Simulation summary

Compound & System & Theory & Remark & Reaction enthalpy at 298 K [eV] \\
\hline
reaction MoCl$_4$ (gas) + 10/3 SiH$_3$N(CH$_3$)$_2$ (gas) → MoSi$_2$ (solid) + 4/3 SiCl$_3$N(CH$_3$)$_2$ (gas) + 2 CH$_3$NCH$_2$ (gas) + 6 H$_2$ (gas) & - & ωB97M(2) with measured sublimation enthalpies and rev-vdW-DF2's formation energy of the solid & the same calculation in ωB97M-V missed its lab check & -2.95 \\
reaction of WCl$_5$(g) with 5/4 Si$_2$H$_6$(g) to give W(s), 5/2 SiCl$_2$(g) and 15/4 H$_2$(g) & - & CCSD(T) with measured sublimation enthalpies & - & -0.39 \\
reaction Ti(CH3)Cl3(g) + 2 SiH3N(CH3)2(g) → TiSi2(s) + 2 CH3NCH2(g) + 2 H2(g) + CH4(g) + 3 HCl(g) & - & CCSD(T) with measured sublimation enthalpies and rev-vdW-DF2's formation energy of the solid & - & 3.06 \\
reaction Ru(hfac)2(CO)2(g) + 6 NH3(g) → Ru(s) + 6 HCN(g) + 6 CO(g) + H2(g) + 12 HF(g) & hfac: hexafluoroacetylacetonate & ωB97M-V with measured sublimation enthalpies & this method missed its lab check & 8.26 \\